DD-PBE0 on r²SCAN+rVV10 geometries gives Sr₄Zr₃O₁₀ in the Ruddlesden-Popper structure (P21/c phase, (001) film, biaxial strain of 0%) (remark: not checked against measurements; the Ruddlesden-Popper cell can't hold tilts that may lower it) a computed band gap of 5.88 eV.
HSE06 on r²SCAN+rVV10 geometries gives Zn/Ti co-substituted wurtzite AlN with cation-site fractions of 16.7% Zn and 16.7% Ti ((0001) film biaxially strained by -3%, one Al₃₂Zn₈Ti₈N₄₈ SQS, P reversal in 48 f.u., lowest path found, path unconstrained) a computed band gap (at the transition state) of 2.31 eV.
HSE06 on r²SCAN+rVV10 geometries gives a bilayer of GaSe-type GaInSe2 (Se-In-Ga-Se from the bottom) on SnSe2 in AbC AbbA stacking (sites lettered from the bottom, anions in capitals, strained to a common lattice) (remark: not checked against measurements) a computed band gap of 1.34 eV.
DFT-r2SCAN predicts that antipolar orthorhombic (Pbca) HfO₂ doped with 12.5 cat.% La, charge-compensated by oxygen vacancies on 3.12% of the O sites (on a (001) polar-phase template at 0% epitaxial strain, in its own energetically favored orientation, one Hf₂₈La₄O₆₂ quasirandom configuration) (remark: not checked against measurements) has a computed band gap (counting any defect levels) of 4.35 eV.
HSE06 on r²SCAN+rVV10 geometries predicts that a parallel bilayer of CdI2-type CaBr2 in AbC BcA stacking (sites lettered from the bottom, anions in capitals) (remark: not checked against measurements) has a computed band gap of 6.09 eV.
HSE06 on r²SCAN+rVV10 geometries predicts that wurtzite Al₀.₇₅Sc₀.₂₅N with Hf on 4.17% of the cation sites and C on 4.17% of the anion sites (stress-free, one Al₃₄Sc₁₂Hf₂C₂N₄₆ SQS, most favourable unconstrained ferroelectric reversal path identified in a cell of 48 f.u.) has a computed band gap (at the transition state) of 3.73 eV.
HSE06 on r²SCAN+rVV10 geometries predicts that Pca2₁ HfO₂ with 6.25% Sn on the cation sites (on a (001) polar-phase template at 0% epitaxial strain, in its own energetically favored orientation, one Hf₃₀Sn₂O₆₄ quasirandom configuration) (remark: not checked against measurements) has a computed band gap (counting any defect levels) of 5.58 eV.
HSE06 on r²SCAN+rVV10 geometries predicts that a bilayer of GaSe-type GaInS2 (S-Ga-In-S from the bottom) on SnSe2 in AbC AccA stacking (sites lettered from the bottom, anions in capitals, strained to a common lattice) (remark: not checked against measurements) has a computed band gap of 1.41 eV.
HSE06 on r²SCAN+rVV10 geometries gives AlN with dual cation substitution by Be (8.33%) and Sn (8.33%) in the layered-hexagonal (h-BN-type) phase, layers held planar (fully relaxed, single Al₄₀Be₄Sn₄N₄₈ SQS) (remark: this method missed its lab check) a computed band gap (counting any defect levels) of 3.38 eV.
DFT (LDA) gives Hf₀.₅Zr₀.₅O₂ in the tetragonal P42/nmc phase with 1.56% anion-site C substitution and compensating vacancies on 1.56% of the O sites (fully relaxed, single Hf₁₆Zr₁₆CO₆₂ SQS) (remark: not checked against measurements) a computed band gap (counting any defect levels) of 2.68 eV.
DFT-r2SCAN predicts that Pca2₁ Hf₀.₅Zr₀.₅O₂ with 12.5% Ce on the cation sites (on a (001) polar-phase template at +2% epitaxial strain, in its own energetically favored orientation, one Hf₁₄Zr₁₄Ce₄O₆₄ quasirandom configuration) (remark: not checked against measurements) has a computed band gap (counting any defect levels) of 2.21 eV.
DFT-HSE06 predicts that Pca2₁ Hf₀.₂₅Zr₀.₇₅O₂ with 6.25% Ti on the cation sites (fully relaxed, single Zr₂₃Hf₇Ti₂O₆₄ SQS) (remark: not checked against measurements) has a computed band gap (counting any defect levels) of 4.79 eV.